DFT results

NaSbSeS (R3m) | r²SCAN | mean electron mass 0.24 m_e